{"formula": "RhBi3", "sg": "Pnma, no. 62", "case": "geometry optimized at the r²SCAN level, axis convention b < a < c", "xc": "r2SCAN with spin–orbit coupling + Boltzmann transport with a constant mean free path", "remark": "the same calculation in r2SCAN missed its lab check; without dispersion, so weakly bound layers or chains may lie too far apart; the mean Hall coefficient's sign depends on the scattering that is assumed; so anisotropic that a polycrystal's value can lie far from the mean", "initial slope dρ_H/dB of the ordinary Hall resistivity for B ∥ a at 295 K (negative if electron-like) [×10⁻¹⁰ m³/C]": -0.181, "weak-field ordinary Hall coefficient at 295 K with the magnetic field along the b axis [×10⁻¹⁰ m³/C]": 1.13, "normal Hall coefficient at 295 K in a weak magnetic field parallel to c (negative for n-type conduction) [×10⁻¹⁰ m³/C]": 0.414, "direction-averaged ordinary low-field Hall coefficient R_H at 295 K (negative for electrons) [×10⁻¹⁰ m³/C]": 0.455}
{"formula": "SrHg3", "sg": "P63/mmc, no. 194", "case": "structure optimized with r2SCAN", "xc": "LAK + Boltzmann transport with a constant mean free path", "remark": "not checked against measurements", "three-axis average of the transverse orbital MR at a field-mean free path product of 100 T nm [%]": 5.3, "three-axis average of the transverse orbital MR at a field-mean free path product of 1000 T nm [%]": 87, "orbital contribution to the longitudinal magnetoresistance at Bλ = 100 T nm, averaged over x, y and z [%]": 3.1, "orbital contribution to the longitudinal magnetoresistance at Bλ = 1000 T nm, averaged over x, y and z [%]": 40}
{"formula": "monoclinic (P21/c) ZrO2 with Ga on 6.25% of the cation sites and F on 3.12% of the anion sites", "case": "stress-free, one quasi-random Zr30Ga2O62F2 cell", "xc": "DFT (r2SCAN)", "mean strain-clamped static permittivity, electronic plus ionic": 19.5, "smallest principal component of the clamped static dielectric tensor": 16.3, "intermediate principal static dielectric constant at constant strain": 20.7, "greatest principal value of the static relative permittivity tensor at zero strain change": 21.5}
{"formula": "Si nitride Si-N scission by HF (Si(NH2)2F-NHSiH3 cluster, aqueous phase)", "case": "1 further explicit water, etchant at 1 mol/L, associative path", "xc": "DLPNO-CCSD(T)/CBS//B3LYP-D4 plus ωB97M-V/SMD solvation", "remark": "this method missed its lab check; probably overstates the barrier, as another protonated group would leave first; ωB97M-V's Si-N barriers are far below those from measured etch rates", "Δ‡G at 25 °C (greatest increase from the reactants or any preceding local minimum) [kJ/mol]": 89.9, "log₁₀(k_TST/s⁻¹) per bond (25 °C, [etchant] = 1 M)": -3.0}
{"formula": "zinc-blende SiGe", "case": "C interstitial (C_i), ordered alloy, q = -1, point group Cs", "xc": "RPBE at r2SCAN's lattice", "⟨d(C–Si)⟩ (defect C, 2 neighbors, 64-site cell, 1 k-point) [Å]": 1.781}
{"formula": "gaseous AlH2(NiPr2)", "case": "name: (diisopropylamido)dihydridoaluminium", "xc": "ωB97X-D3(BJ)", "zero-point energy [eV]": 5.726}
{"formula": "bare Ru(0001) surface", "case": "reaction TiCl4 → TiCl3* + Cl* at a full inhibitor layer of acetic acid (bound by AcOH → C2H3O2* + ½ H2; 7.6 per nm²), 1.57 nm² of surface per supercell", "xc": "optB88-vdW//r2SCAN+rVV10", "remark": "not checked against measurements; the inhibitors move aside, over an unknown barrier", "transition-state energy relative to the separated reactants [eV]": 1.54, "increase in TS energy caused by the inhibitor, relative to the uninhibited surface, each at its best site [eV]": 4.21, "ΔE_r for forming the adsorbed products from the non-interacting reactants [eV]": 0.63}
{"formula": "O vacancy with added H near the amorphous SiO2/amorphous InGaZnO4 interface", "case": "at a depth of 1.6 Å in amorphous SiO2 from interface 1", "xc": "HISS", "remark": "one site in one model; the passivant doesn't stay bonded at the defect; an unsure charge correction; the same calculation in HSE06 missed its lab check", "trap energy E_T − E_V for the +3/+1 transition, with respect to the a-InGaZnO4 valence band [eV]": 3.35}
{"formula": "CHCHC(CHC)CHC adsorbed on Co(0001)", "xc": "optB88-vdW//rev-vdW-DF2", "remark": "the same calculation in rev-vdW-DF2 missed its lab check", "ΔE_form (ref. CH4(g) and H2(g)) [eV]": 7.95}
{"formula": "Nb(OH)3 + O⁺ + 2e⁻ channel in the electron ionization of gas-phase NbO(OH)3", "xc": "B2GP-PLYP-D3(BJ)//ωB97X-D3(BJ)", "remark": "not checked against measurements; a ground state's spin is unsure", "E_th (thermochemical, 0 K) [eV]": 21.66}
{"formula": "a-Si3N4 surface bearing 4.3 NH2 groups and 4.3 NH groups per nm²", "case": "bis(dimethylamino)dimethylsilane adsorbed, surface cell area 1.16 nm², p = 10 Pa", "xc": "transition-state theory on rev-vdW-DF2//r2SCAN+rVV10", "remark": "not checked against measurements; one patch of a glass that a learned potential made; the slab has a lower form", "log10 of the equilibrium site occupancy (fraction of sites) by the intact molecule at 250 °C, neglecting reactions": -8.7}
{"formula": "O-transfer step from adsorbed MoO2Br2 to the Mo(111) surface, MoO2Br2* → MoOBr2* + O*", "xc": "r2SCAN+rVV10//rev-vdW-DF2", "remark": "the same calculation in rev-vdW-DF2 missed its lab check; it probably has a faster way to split", "E_TS − E_IS, with the adsorbed reactant as initial state [eV]": 0.85, "transition-state energy referenced to the vapour-phase reactant [eV]": -6.30}
{"formula": "am-InGaZnO4", "case": "O atom (neighbours Zn at 1.96 Å (which has 4 O), Zn at 1.97 Å (4 O), In at 2.06 Å (4 O); 2.31 Å from the defect) at interstitial H (charge -1; as H on metal; nearest metals In at 1.8 Å, Zn at 2.0 Å, In at 2.2 Å, In at 2.7 Å and Zn at 2.8 Å)", "xc": "r2SCAN ΔSCF", "remark": "not checked against measurements; a learned potential made the glass; usually not the lowest form at this charge; without the cell's charged background, about 0.2 eV higher per unit of positive charge", "O 1s core-level binding energy shift relative to the O average in the defect-free film [eV]": -0.80}
{"formula": "N_O in amorphous In-Zn oxide (In:Zn = 2:1)", "case": "at an O site with original In–O bond lengths of 2.09, 2.09 and 2.12 Å, E_F at the CBM, referenced to ½N2 and ½O2", "xc": "hybrid DFT (HSE06)", "remark": "a learned potential made the glass; not checked against measurements, and a related check on crystals missed; one site in one model; includes a lasting rearrangement of the glass", "E_f (q = -1) [eV]": 4.48}
{"formula": "gaseous CH3CH2OSi(O)(OCH2CH3)CH2CH2CH2NH2", "xc": "ωB97M-V//ωB97X-D3(BJ)", "remark": "not checked against measurements", "IE_ad (rearranged cation structure) [eV]": 4.12}
{"formula": "polar Pca2₁ phase of Hf0.5Zr0.5O2 with 12.5 cat.% Gd and compensating vacancies on 3.12% of O sites", "case": "(001)-oriented film, ε = +2% (biaxial), one Hf14Zr14Gd4O62 special quasirandom structure, monodomain, x1 along the long cell axis, x3 along P referenced to fluorite", "xc": "r2SCAN+rVV10", "remark": "not checked against measurements", "stress-form piezoelectric constant (e33) [C/m²]": -1.71, "stress-form piezoelectric constant (e31) [C/m²]": -2.14, "stress-form piezoelectric constant (e32) [C/m²]": -1.64, "stress-form piezoelectric constant (e15) [C/m²]": -0.28, "stress-form piezoelectric constant (e24) [C/m²]": 0.46}
{"formula": "cubic Sc2O3", "sg": "Ia-3, no. 206", "case": "Sc vacancy paired with a H interstitial (V_Sc–H_i), most stable geometry for each charge state", "xc": "DD-r2SCAN", "remark": "the pair may not be bound; its two charges lie on unlike sites or axes; not checked against measurements", "(−2/−4) thermodynamic transition level above the valence band edge [eV]": 5.77, "pressure coefficient of the energy separation from the VBM up to the (-2/-4) level [meV/GPa]": 34, "d(E_C − E_T)/dp, -2/-4 level [meV/GPa]": -26}
{"formula": "5-atom Au cluster on the bare TaC(100) surface", "case": "minimum-energy configuration found, non-reacted with the surface", "xc": "RPBE", "remark": "the same calculation in r2SCAN+rVV10 missed its lab check; a larger cell may hold a lower, longer shape", "energy per atom to break the cluster up completely into isolated adatoms on the surface [eV]": 0.18, "adatom detachment energy (one atom, final state an isolated adatom) [eV]": 0.29, "ΔE per atom relative to bulk metal [eV]": 0.20, "binding energy per atom relative to free atoms (positive = bound) [eV]": 2.26, "binding energy relative to separate adsorbed clusters of 3 and 2 atoms (positive if bound) [eV]": 0.73}
{"formula": "Ta5Ni4P4", "sg": "I4/m", "case": "r2SCAN structure", "xc": "LAK", "areal ballistic conductance for transport normal to the (001) plane [×10¹⁵ S/m²]": 0.339, "areal ballistic conductance for transport normal to the (100) plane [×10¹⁵ S/m²]": 0.303, "areal ballistic conductance for transport normal to the (110) plane [×10¹⁵ S/m²]": 0.301, "areal ballistic conductance for transport normal to the (101) plane [×10¹⁵ S/m²]": 0.335, "areal ballistic conductance for transport normal to the (111) plane [×10¹⁵ S/m²]": 0.330}
{"formula": "GaSb", "sg": "F-43m, no. 216", "case": "vacancy on the Sb sublattice at the (110) antiphase domain boundary, charge state +1", "xc": "PBEsol on rescaled r2SCAN geometries (VASP)", "remark": "not checked against measurements", "segregation energy at the site closest to the fault plane (negative = bound) [eV]": -0.545}
{"formula": "WSi2", "sg": "I4/mmm, no. 139", "case": "C11b, uniaxial strain ⊥ (110), transverse lattice vectors fixed", "xc": "RPBE", "σ_true at 1.2% tensile strain [GPa]": 5.21, "σ_true at 3% tensile strain [GPa]": 12.1, "σ_true at 6% tensile strain [GPa]": 21.3, "σ_true at 9% tensile strain [GPa]": 28.1}
{"formula": "H interstitial near the m-HfO2(001)/a-SiO2 interface", "case": "depth of 3.2 Å in amorphous SiO2 from interface 2, 1 O neighbor(s) in charge state +1, 1 Si neighbor(s) in charge state -1", "xc": "TASK", "remark": "one site in one model; shallow levels aren't counted; its depth differs with its charge", "stable charge q for E_F at the VBM of monoclinic HfO2 [e]": 1, "stable q for E_F = CBM of monoclinic HfO2 [e]": -1}
{"formula": "half-Heusler MgCuSb", "case": "structure optimized with r2SCAN", "xc": "r2SCAN + Boltzmann transport with a constant mean free path", "remark": "this method missed its lab check; the bands' parts of the mean Hall coefficient nearly cancel, so unequal scattering could change even its sign", "single-band carrier concentration at 295 K from the absolute value of the mean R_H [×10²² cm⁻³]": 1.45, "Hall mobility per nanometre of carrier mean free path (T = 295 K) [cm²/Vs]": 0.706}
{"formula": "bare MgO(100)", "case": "Cl atom (bonded to Al, and to Mg of the surface; one of 2 alike) of intact adsorbed AlCl3, coverage 0.71 per nm²", "xc": "PBEsol ΔSCF on r2SCAN+rVV10 geometries", "remark": "its lab check passed, but had no case like this", "Cl 2p3/2 BE (vs. E_vac of the adsorbate-free surface, one-point calibration to experiment) [eV]": 203.86}